tetragonal SrTiO3 in I4/mcm, substitutional technetium impurity at the titanium site, charge +1, spin 1, about C1 symmetry, nucleus: Tc with 6 O at 1.89 to 2.01 Å, part of the defect and with the most spin; r2SCAN on HSE06 geometries (remark: transition-metal guests' couplings missed their lab check; some of the distortion may be the host's own; the orbital term is left out, and may be large); isotropic hyperfine coupling constant a_iso of ⁹⁹Tc: -309 MHz; ⁹⁹Tc dipolar hyperfine constant b (A∥ = a + 2b): 57.8 MHz
rutile GeO2 in P42/mnm, Tc on Ge's site, charge -1, spin 1, about D2h symmetry, nucleus: Tc with 6 O at 2.00 to 2.01 Å, part of the defect and with the most spin; PBEsol on HSE06 geometries (remark: transition-metal guests' couplings missed their lab check; the orbital term is left out, and may be large); isotropic hyperfine coupling constant a_iso of ⁹⁹Tc: -256 MHz; ⁹⁹Tc dipolar hyperfine constant b (A∥ = a + 2b): 62.6 MHz